crystal; case; method; remark; κL at 200 K [W/(m·K)]; κL at 400 K [W/(m·K)]; κL at 600 K [W/(m·K)]
cubic BAs; interstitial tungsten atom (W(i)), neutral charge state, defect density 1×10²⁰ cm⁻³; r²SCAN + T-matrix and Boltzmann transport; "this method missed its lab check; rough, as a distortion around the defect is nearly unstable"; 93.8; 61.6; 50.1